* amorphous SiO₂ surface with 4.1 fluorine atoms per square nanometer, etch step (*O)SiF3 + CF2(g) → SiF3-CF2-*O (CF2 inserting into the Si-O back bond; once the site has reacted with 2 HF), initial-state d(Si–F) = 1.56, 1.57, 1.57 Å, d(Si–O) = 1.60 Å, broken bond 1.60 Å, 1.45 nm² surface cell: HSE06-D3(BJ)//r²SCAN+rVV10 with a ωB97M-V cluster correction (remark: not checked against measurements; one patch of a glass that a learned potential made; one site of one small amorphous model; the surface is metastable, as it has a lower form) initial-state adsorption energy E_ad (negative for binding) -0.23 eV, ΔE (separated reactants → product) -0.16 eV
* otherwise adsorbate-free GaN(101̄0) surface, reaction SiH4(g) + NH2* → NH(SiH3)* + H2(g) (exchange with a surface group; the molecule's Si atom gives one of its own H atoms to the leaving group, and takes the surface's) at a surface Ga atom, neighbouring N atom carrying H, lateral cell area 1.32 nm²: ωB97M-V//r²SCAN+rVV10 (remark: not checked against measurements; the reference surface relaxed to a lower form; the surface rearranged as it relaxed) pre-reaction adsorption energy, negative when bound -0.50 eV
* β-Si3N4(0001) with 6.0 NH2 and 6.0 NH per nm², etch step (*N)SnF3 + HF(g) → *NH + SnF4(g) (HF breaking the last Sn-N back bond; once the site has reacted with 2 HF; Sn in place of the reacting Si atom; the site also has a dative bond to *NH; the site also has a dative bond to *NH2), 1.50 nm² cell: rev-vdW-DF2//r²SCAN+rVV10 (remark: not checked against measurements) initial-state adsorption energy E_ad (negative for binding) -0.88 eV
* Si(100)-2×1 with both atoms of every dimer capped by a single H, reaction Si-H* + CoCp2 → Si-C5H5* + CoH(C5H5) (ligand's swap with surface hydrogen), cell cross-section 1.18 nm² parallel to the surface: HSE06-D3(BJ)//r²SCAN+rVV10 with a ωB97M-V cluster correction (remark: not checked against measurements) pre-reaction adsorption energy, negative when bound -0.57 eV, reaction energy from separated reactants to adsorbed products, before desorption 0.65 eV